CoTaTe2 (space group #14), at 6 GPa by HSE06+D3(BJ) -> theoretical band gap 0.00 eV
Pd8Hf (space group #139), +2% uniaxial strain along [001] by PBEsol+DMFT -> theoretical band gap 0.00 eV
Nb5Ag3 (space group Cmm2), on the lattice of W5Ag3 by hybrid DFT (HSE06) -> theoretical band gap 0.00 eV
gamma-TeO2, -1% uniaxial strain along [001] by DSH+SOC -> theoretical band gap 5.02 eV; vs measured: unstrained TeO2 (α, P41212): optical gap = 3.75 eV
PbSnSeTe (space group P2/m) by hybrid DFT (HSE06) -> theoretical band gap 0.00 eV
Nb5Ta2 (space group #12) by LAK -> theoretical band gap 0.00 eV
gray As by vdW-DF3-opt2 -> theoretical band gap 0.00 eV; vs measured: As (amorphous): band gap = 1.18 eV (300 K)
RhNaS2 (space group #164) by DFT (PBEsol) -> theoretical band gap 0.84 eV